DFT results

With transition-state theory on ωB97M-V//r2SCAN+rVV10, we obtain for the reaction O-ZnMe* + H → O-Zn(CH2)* + H2 (hydrogen abstraction by a radical; following O-H* + ZnMe2 → O-ZnMe* + CH4; the grafted Zn is bonded to one O of the surface) on α-cristobalite SiO₂(101) with 4.9 single Si-OH groups per nm² (1.63 nm² cell) (remark: not checked against measurements) a log10 of the rate of crossing the barrier in s⁻¹ (from the gas at 1 Torr, per free site, 100 °C) of -0.1, a log10 of the rate of crossing the barrier in s⁻¹ (from the gas at 1 Torr, per free site, 200 °C) of 0.9, a log10 of the rate of crossing the barrier in s⁻¹ (from the gas at 1 Torr, per free site, 300 °C) of 1.5 and a log10 of the rate of crossing the barrier in s⁻¹ (from the gas at 1 Torr, per free site, 400 °C) of 2.0.